Calculated properties

## (Ag$_{0.375}$Cu$_{0.625}$)$_2$CdGeS$_4$ [No. 31], random alloy
r²SCAN results
formation energy per atom: -0.5 eV/atom

## MgCN$_2$ (magnesium cyanamide) [No. 166], Mg vacancy
r2SCAN with HSE06 band edges results
remark: further charges may be stable
FWHM at 300 K of the luminescence from electron capture by a centre of charge -1: 0.60 eV

## melilite-type Y$_2$Be$_2$GeO$_7$(100), O-terminated, with Y beneath
r²SCAN results
O surface-atom displacement along the outward normal, referenced to the slab center: 0.12 Å

## CuC$_3$NH$_4$I [No. 2]
r2SCAN+rVV10 results
monolayer electron affinity: 3.51 eV
layer thickness between outermost atomic planes: 5.29 Å
stacking period per layer in the parent crystal: 6.64 Å
d$_{min}$ (interlayer, atom to atom): 2.41 Å